Simulation summary

| crystal | space group | system | functional | remark | result |
|---|---|---|---|---|---|
| reaction HCS(g) + e⁻ → CS⁺(g) + H⁻(g) + e⁻ | - | - | ωB97M-V//ωB97X-D3(BJ) | not checked against measurements | thermochemical threshold energy at 0 K 12.85 eV |
| amorphous Si3N4, surface groups: 4.3 NH2/nm² + 4.3 NH/nm² | - | reaction N-[C3H7Cl2Si]* + HfCl4 → N-HfCl3* + [C3H7Cl2Si]Cl at a full inhibitor layer of trichloro(propyl)silane (bound by Si(nPr)Cl3 + H* → SiC3H7Cl2* + HCl; 2.6 per nm²), less one molecule per cell,, 1.16 nm² cell | ωB97M-V//r2SCAN+rVV10 | not checked against measurements; an unconfirmed saddle; its edge-sharing tetrahedra may be unusually reactive; one patch of a glass that a learned potential made; the slab has a lower form | transition-state energy (relative to the separated reactants) 0.64 eV; activation barrier (from the adsorbed state) 1.26 eV |
| gas-phase reaction WO3 → WO2 + O | - | - | a collision-limit estimate on ωB97M-V//PBE0-D3(BJ) with Lindemann falloff | not checked against measurements; spin-contaminated; the products need a change of spin | log10 of an upper bound on the rate constant in s⁻¹ (300 °C, in 100 Pa of N2) -38.5 |
| one chromium atom on an unsupported, defect-free monolayer of 1T-HfSe2 | - | - | RPBE on r2SCAN+rVV10 geometries | not checked against measurements; may not be converged | barrier to pass through the sheet from where it lands 2.36 eV |
| gas-phase dissociation MoCp(allyl)(CO)⁻ → Mo(allyl)(CO)⁻ + Cp | - | - | ωB97M-V//ωB97X-D3(BJ) | not checked against measurements; a ground state's spin is unsure | dissociation energy at 0 K 5.05 eV |
| dissociation of C2F3Cl into CF2CCl and F in the gas phase | - | parent molecule: chlorotrifluoroethylene | ωB97M-V//ωB97X-D3(BJ) | not checked against measurements | bond dissociation energy at 0 K 5.11 eV |
| Rh adatom on freestanding h-BN monolayer with a B vacancy, biaxially stretched by 2% | - | where it lands, in a periodic sheet of 71 atoms | HSE06+rVV10 on r2SCAN+rVV10 geometries | - | highest filled level relative to the vacuum (on the atom's side) -5.93 eV; lowest empty level relative to the vacuum (on the atom's side) -2.57 eV |
| the product complex of the gas-phase ligand exchange GeCl4 + Zn(C2H5)2 → GeCl3CH2CH3 + Zn(C2H5)Cl | - | singlet | r2SCAN-D4//ωB97X-D3(BJ) | not checked against measurements | enthalpy at 298 K relative to the separated reactants -152.0 kJ/mol |
| H3O⁺-promoted acid hydrolysis of the Si-Br bond of the halogen-etched Si model cluster SiH2(SiH3)-Br in water | - | 3 further explicit waters, etchant at 1 mol/L, associative path | ωB97M-V/C-PCM//B3LYP-D4 | this method missed its lab check; the change with temperature is unreliable; rough, as its top isn't a saddle; probably too high, as the hydronium must stay beside the bond | log10 of the Eyring rate per bond in s⁻¹ (80 °C, 1 mol/L of etchant) 1.2; log10 of the Eyring rate per bond in s⁻¹ (160 °C, 1 mol/L of etchant) 1.6 |
| Cu (copper) | Fm-3m | Ir_Cu at the ESF on the (111) plane | DFT-r2SCAN | - | Bader charge of Ir (on the site nearest the fault plane) -0.67 e; distance from Ir to its nearest atom (on the site nearest the fault plane) 2.556 Å; Bader charge of Ir (far from the fault) -0.68 e; distance from Ir to its nearest atom (far from the fault) 2.558 Å; relaxation volume (far from the fault) 3.7 Å³ |
| the reaction TaCp(CO)4(g) + 3 Al(C2H5)3(g) → Al3Ta(s) + CpH(g) + 9 C2H4(g) + 4 CO(g) + 4 H2(g) | - | - | CCSD(T) with measured sublimation enthalpies and rev-vdW-DF2's formation energy of the solid | - | reaction enthalpy at 298 K 7.97 eV |
| polar orthorhombic (Pca21) HfO2 with Al on 3.12% of the cation sites and F on 1.56% of the anion sites | - | stress-free, one quasi-random Hf31AlO63F cell, lowest unconstrained path found for polarization reversal in 32 formula units | DFT-PBEsol | not checked against measurements | switching barrier 62.2 meV per formula unit |
| AuAl | P21/m | off-center substitutional Cl at the Au site, the 2e Au site whose nearest neighbor is Al at 2.59 Å, cell with β = 92° | DFT-PBEsol | not checked against measurements | formation energy relative to that of Cl's most stable site (extreme Au-rich limit, where a native defect costs no energy) 0.25 eV; formation energy relative to that of Cl's most stable site (extreme Al-rich limit, where a native defect costs no energy) 0.25 eV; formation energy relative to that of Cl's most stable site (chemical potentials midway between their two extremes) 0.25 eV |
| Si0.5Ge0.5(100)-(2×1):H (one H per dimer atom) | - | etch step (*GeH)(*Si)2SiH + H2O(g) → (*Si)2SiH(OH) + *GeH2 (H2O breaking the Si-Ge dimer bond), at the Si that starts bonded to H at 1.49, Si at 2.35, Si at 2.36 and Ge at 2.46 Å, whose 2.46 Å bond breaks, 1.22 nm² cell | HSE06-D3(BJ)//r2SCAN+rVV10 | r2SCAN+rVV10 missed its lab check on barriers; one random arrangement of the alloy | activation barrier (from the adsorbed state) 1.17 eV; transition-state energy (relative to the separated reactants) 0.99 eV; reverse barrier 1.61 eV; overall barrier (largest rise from any state to a later one) 1.17 eV |
| wurtzite AlN co-doped with Ca (8.33% of cation sites) and Si (8.33% of cation sites) | - | (0001) film at +1% biaxial strain, one quasi-random Al40Ca4Si4N48 cell | DFT (LDA) | the same calculation in r2SCAN+rVV10 missed its lab check | electromechanical coupling kt² 11.2 % |
| gas-phase reaction MoI3 → MoI2 + I | - | - | a collision-limit estimate on ωB97M(2)//PBE0-D3(BJ) with Lindemann falloff | not checked against measurements | log10 of an upper bound on the rate constant in s⁻¹ (300 °C, in 100 Pa of N2) -10.3 |
| a-InGaZnO4 at a low density of 5.24 g/cm³ | - | O atom (bonded to 2 In and 2 Zn; 3.44 Å from the defect) at interstitial H (charge +1; as a hydroxyl; nearest metals Ga at 2.4 Å, Ga at 2.5 Å, Ga at 2.5 Å, Ga at 2.6 Å and Zn at 2.8 Å) | HSE06 on r2SCAN geometries | such values missed their lab check; a learned potential made the glass | quadrupole coupling C_Q of ¹⁷O -3.09 MHz |
| SiO2(101) (α-cristobalite, single SiOH: 4.9 nm⁻²) | - | C atom (in a molecule with no bond to the surface; bonded to H, N and C; one of 2 alike) of intact adsorbed pyridine, coverage 0.61 per nm² | HSE06 ΔSCF on r2SCAN+rVV10 geometries | not checked against measurements | core-level C 1s binding-energy shift (relative to C bonded to H, N and C in gaseous pyridine) 0.11 eV |
| a-InZnO (In:Zn = 1:1) | - | Zn atom (neighbours O at 1.90, 2.01, 2.02 and 2.05 Å; nearest metal In at 2.97 Å; 4.91 Å from the defect) at an O vacancy (charge +1; the missing O was bonded to 1 In and 3 Zn; nearest metals In at 1.7 Å, Zn at 2.2 Å, Zn at 2.4 Å, Zn at 2.9 Å and Zn at 3.3 Å) | DFT-r2SCAN | a learned potential made the glass; it may ionize in a larger cell; this form is never the stable one in HSE06 | net s spin on the atom (in its PAW sphere) 0.002 electrons; net p spin on the atom (in its PAW sphere) 0.002 electrons; net d spin on the atom (in its PAW sphere) 0.002 electrons |
| RhSi (rhodium silicide) | Pnma | (1 1 1)-oriented surface, outer planes as cut: Rh/Rh/Si/Rh at depths of 0.0/0.2/1.1/1.2 Å, axes: 5.6 × 3.1 × 6.4 Å | RPBE//rev-vdW-DF2 | not checked against measurements | work function 4.28 eV |
| B2H6 on OH-terminated hexagonal La2O3(0001) with 10.0 OH per square nanometre | - | coverage 0.83 per nm², reacted: 1 of its B on 1 O, 1 of its H on 1 La, rearranged, and in the adsorbate 1 B-H bond opened, and in the surface 1 O-H bond opened and 1 O-H bond formed | HSE06-D3//r2SCAN+rVV10 | not checked against measurements; one of several forms of this termination; the surface is metastable, as it has a lower form; other products may be lower | reactive adsorption energy from the gas (negative if exothermic) -1.88 eV |
| wurtzite GaN co-doped with Ca (12.5% of cation sites) and Sn (12.5% of cation sites) | - | stress-free, one quasi-random Ga36Ca6Sn6N48 cell | DFT-PBEsol | not checked against measurements; the gap is narrow, which makes responses unsure | longitudinal sound speed along c at open circuit 6.94 km/s |
| Rh substituted at the Ta position in non-crystalline Ir45Ta55 | - | mean over sites | PBEsol on r2SCAN geometries | not checked against measurements; a learned potential made the glass; only 2 sites gave a value | substitution energy (against bulk Rh and bulk Ta) -0.42 eV |
| gas-phase dissociative ionization e⁻ + TaCl4(OtBu) → TaCl4⁺ + OtBu + 2 e⁻ | - | - | B2GP-PLYP-D3(BJ)//ωB97X-D3(BJ) | not checked against measurements | thermochemical threshold energy at 0 K 11.57 eV |